Compound; Space group; Method; Result
TlScGeBr6; P312, #149; r2SCAN+rVV10; "Tl 6s orbital occupancy per atom 2.0; centre of gravity of the occupied Tl 6s states with respect to the top of the valence band -3.68 eV; Tl 6p orbital occupancy per atom 0.8; Sc 3d orbital occupancy per atom 1.5; Ge 4s orbital occupancy per atom 2.0; centre of gravity of the occupied Ge 4s states with respect to the top of the valence band -6.01 eV"
C14H18Cl2N2S2; P21/c; r2SCAN+rVV10; "C 2p orbital occupancy per atom 2.8; centre of gravity of the occupied C 2p states with respect to the top of the valence band -5.49 eV; H 1s orbital occupancy per atom 0.6; centre of gravity of the occupied H 1s states with respect to the top of the valence band -6.10 eV; N 2p orbital occupancy per atom 3.5; centre of gravity of the occupied N 2p states with respect to the top of the valence band -7.16 eV"
TlNpF5; Immm, #71; r2SCAN+U; "Tl 6s orbital occupancy per atom 1.9; centre of gravity of the occupied Tl 6s states with respect to the top of the valence band -2.48 eV; Tl 6p orbital occupancy per atom 0.3; centre of gravity of the occupied Tl 6p states with respect to the top of the valence band -3.94 eV; Np 6d orbital occupancy per atom 1.1; centre of gravity of the occupied Np 6d states with respect to the top of the valence band -4.46 eV"
La3Zn2Al9; Immm, #71; r2SCAN; "Al 3p orbital occupancy per atom 2.2; centroid of the occupied Al 3p PDOS (EF = 0) -3.09 eV"
KEr(SeO4)2; P-3, #147; r2SCAN; "K 3p orbital occupancy per atom 6.0; centre of gravity of the occupied K 3p states with respect to the top of the valence band -10.72 eV; Er 5d orbital occupancy per atom 1.2; centre of gravity of the occupied Er 5d states with respect to the top of the valence band -3.26 eV; Se 4p orbital occupancy per atom 1.4; centre of gravity of the occupied Se 4p states with respect to the top of the valence band -5.15 eV"
pyrochlore Tl2Mn2O7; -; r2SCAN+U; "O 2p orbital occupancy per atom 4.9; centre of gravity of the occupied O 2p states with respect to the top of the valence band -2.82 eV"
HfV5Ga6; Cmmm, #65; r2SCAN; "Ga 4p orbital occupancy per atom 2.4; centroid of the occupied Ga 4p PDOS (EF = 0) -3.83 eV"
K2SbCl5; P2_1/c, #14; r2SCAN+rVV10; "K 3p orbital occupancy per atom 6.0; centre of gravity of the occupied K 3p states with respect to the top of the valence band -11.79 eV; Sb 5s orbital occupancy per atom 1.9; centre of gravity of the occupied Sb 5s states with respect to the top of the valence band -6.98 eV; Sb 5p orbital occupancy per atom 2.0; Cl 3p orbital occupancy per atom 5.6"
Sr2Au3Sn4Bi; P-4m2, #115; r2SCAN; "Au 5d orbital occupancy per atom 9.7; centroid of the occupied Au 5d PDOS (EF = 0) -5.03 eV; Sn 5s orbital occupancy per atom 1.6; centroid of the occupied Sn 5s PDOS (EF = 0) -7.44 eV; Sn 5p orbital occupancy per atom 3.1; centroid of the occupied Sn 5p PDOS (EF = 0) -3.13 eV"
YMgPdGa; F-43m, #216; r2SCAN; "Ga 4p orbital occupancy per atom 2.7; centroid of the occupied Ga 4p PDOS (EF = 0) -2.18 eV"
CsInS2; C2/c; r2SCAN+rVV10; "Cs 5p orbital occupancy per atom 6.0; centre of gravity of the occupied Cs 5p states with respect to the top of the valence band -7.30 eV; In 5s orbital occupancy per atom 0.9; centre of gravity of the occupied In 5s states with respect to the top of the valence band -5.60 eV; In 5p orbital occupancy per atom 1.6; S 3p orbital occupancy per atom 4.9"
Rb2Hg2PtBr8; C2/m, #12; r2SCAN+rVV10; "Rb 4p orbital occupancy per atom 6.0; centre of gravity of the occupied Rb 4p states with respect to the top of the valence band -9.87 eV; Hg 5d orbital occupancy per atom 9.9; centre of gravity of the occupied Hg 5d states with respect to the top of the valence band -6.48 eV; Pt 5d orbital occupancy per atom 8.8; centre of gravity of the occupied Pt 5d states with respect to the top of the valence band -1.39 eV"
MoRu4Al3; P4/mmm, #123; r2SCAN; "Mo 4d orbital occupancy per atom 4.9; centroid of the occupied Mo 4d PDOS (EF = 0) -3.67 eV; Ru 4d orbital occupancy per atom 7.5; centroid of the occupied Ru 4d PDOS (EF = 0) -2.52 eV; Al 3p orbital occupancy per atom 2.0; centroid of the occupied Al 3p PDOS (EF = 0) -3.75 eV"
HfTi2Ni2Pd2As4; Pm, #6; r2SCAN; "Pd 4d orbital occupancy per atom 9.2; centroid of the occupied Pd 4d PDOS (EF = 0) -3.88 eV; As 4s orbital occupancy per atom 1.6; centroid of the occupied As 4s PDOS (EF = 0) -12.28 eV; As 4p orbital occupancy per atom 3.8; centroid of the occupied As 4p PDOS (EF = 0) -4.41 eV"
Y3AlSi2; Pnma, #62; r2SCAN; "Y 4d orbital occupancy per atom 2.1; centroid of the occupied Y 4d PDOS (EF = 0) -1.84 eV; Al 3p orbital occupancy per atom 2.2; centroid of the occupied Al 3p PDOS (EF = 0) -3.37 eV; Si 3p orbital occupancy per atom 3.1; centroid of the occupied Si 3p PDOS (EF = 0) -2.52 eV"
Y3PtSn2; Pnma; r2SCAN; "Sn 5p orbital occupancy per atom 3.2; centroid of the occupied Sn 5p PDOS (EF = 0) -2.25 eV"
TlGeBr2Cl; Cm, #8; r2SCAN+rVV10; "Br 4p orbital occupancy per atom 5.3; centre of gravity of the occupied Br 4p states with respect to the top of the valence band -3.54 eV; Cl 3p orbital occupancy per atom 5.4; centre of gravity of the occupied Cl 3p states with respect to the top of the valence band -4.12 eV"
LaNi5Ga2; Immm, #71; r2SCAN; "Ga 4s orbital occupancy per atom 1.3; centroid of the occupied Ga 4s PDOS (EF = 0) -7.06 eV; Ga 4p orbital occupancy per atom 2.4; centroid of the occupied Ga 4p PDOS (EF = 0) -3.29 eV"
LaGdZn6Si3; P-6; r2SCAN; "La 5d orbital occupancy per atom 2.7; centroid of the occupied La 5d PDOS (EF = 0) -3.06 eV; La 4f orbital occupancy per atom 0.2; centroid of the occupied La 4f PDOS (EF = 0) -2.11 eV; Gd 5d orbital occupancy per atom 2.6; centroid of the occupied Gd 5d PDOS (EF = 0) -2.99 eV"
Ag4Au4Bi; I4/mmm; r2SCAN; "Bi 6p orbital occupancy per atom 3.6; centroid of the occupied Bi 6p PDOS (EF = 0) -3.69 eV"
AgAuH2F8; C2/m; r2SCAN+rVV10; "Ag 4d orbital occupancy per atom 9.8; centre of gravity of the occupied Ag 4d states with respect to the top of the valence band -0.54 eV; Au 5d orbital occupancy per atom 8.0; centre of gravity of the occupied Au 5d states with respect to the top of the valence band -6.36 eV; H 1s orbital occupancy per atom 0.2; centre of gravity of the occupied H 1s states with respect to the top of the valence band -6.91 eV"
BaMg3Zn; P6_3/mmc, #194; r2SCAN; "Ba 5p orbital occupancy per atom 6.0; centroid of the occupied Ba 5p PDOS (EF = 0) -13.77 eV; Zn 3d orbital occupancy per atom 10; centroid of the occupied Zn 3d PDOS (EF = 0) -7.44 eV"
Ba2Nd2Cu2Ti2O11; P4/mmm, #123; r2SCAN+U; "Ti 3d orbital occupancy per atom 1.9; centre of gravity of the occupied Ti 3d states with respect to the top of the valence band -3.71 eV; O 2p orbital occupancy per atom 5.1; centre of gravity of the occupied O 2p states with respect to the top of the valence band -2.55 eV"
CeYSe3; Cmcm, #63; r2SCAN+rVV10; "Ce 5d orbital occupancy per atom 1.7; Ce 4f orbital occupancy per atom 1.2; centre of gravity of the occupied Ce 4f states with respect to the top of the valence band -0.33 eV; Y 4d orbital occupancy per atom 1.8; Se 4p orbital occupancy per atom 4.6; centre of gravity of the occupied Se 4p states with respect to the top of the valence band -2.77 eV"
Sc6InP2Se3; C2/m, #12; r2SCAN; "P 3p orbital occupancy per atom 4.1; centroid of the occupied P 3p PDOS (EF = 0) -3.47 eV; Se 4p orbital occupancy per atom 4.8; centroid of the occupied Se 4p PDOS (EF = 0) -4.64 eV"
C6H4N2O5; P212121; r2SCAN+rVV10; "C 2p orbital occupancy per atom 2.5; centre of gravity of the occupied C 2p states with respect to the top of the valence band -5.31 eV; H 1s orbital occupancy per atom 0.6; centre of gravity of the occupied H 1s states with respect to the top of the valence band -6.32 eV; O 2p orbital occupancy per atom 4.5; centre of gravity of the occupied O 2p states with respect to the top of the valence band -3.30 eV"
Cs2KAg3As2; R-3m; r2SCAN+rVV10; "Cs 5p orbital occupancy per atom 6.0; centre of gravity of the occupied Cs 5p states with respect to the top of the valence band -8.79 eV; K 3p orbital occupancy per atom 6.0; centre of gravity of the occupied K 3p states with respect to the top of the valence band -15.25 eV; Ag 4d orbital occupancy per atom 9.8; centre of gravity of the occupied Ag 4d states with respect to the top of the valence band -3.78 eV"
CsCuCo2Cl8; R-3, #148; r2SCAN+U+rVV10; "Cl 3p orbital occupancy per atom 5.5; centre of gravity of the occupied Cl 3p states with respect to the top of the valence band -2.07 eV"
La2PtAuAl6; P4mm, #99; r2SCAN; "Au 5d orbital occupancy per atom 9.5; centroid of the occupied Au 5d PDOS (EF = 0) -5.66 eV; Al 3p orbital occupancy per atom 2.2; centroid of the occupied Al 3p PDOS (EF = 0) -3.03 eV"
K2BiNpO6; Fm-3m, #225; r2SCAN; "K 3p orbital occupancy per atom 6.0; centre of gravity of the occupied K 3p states with respect to the top of the valence band -12.49 eV; Bi 6s orbital occupancy per atom 1.7; centre of gravity of the occupied Bi 6s states with respect to the top of the valence band -8.06 eV; Bi 6p orbital occupancy per atom 1.2; centre of gravity of the occupied Bi 6p states with respect to the top of the valence band -4.09 eV"
Sr6N3ClF2; P-3m1, #164; r2SCAN; "N 2p orbital occupancy per atom 4.9; centre of gravity of the occupied N 2p states with respect to the top of the valence band -0.34 eV; Cl 3p orbital occupancy per atom 5.7; centre of gravity of the occupied Cl 3p states with respect to the top of the valence band -4.85 eV; F 2p orbital occupancy per atom 5.8; centre of gravity of the occupied F 2p states with respect to the top of the valence band -6.04 eV"
C16H16N4O; P-1, #2; r2SCAN+rVV10; "N 2p orbital occupancy per atom 3.4; centre of gravity of the occupied N 2p states with respect to the top of the valence band -5.45 eV"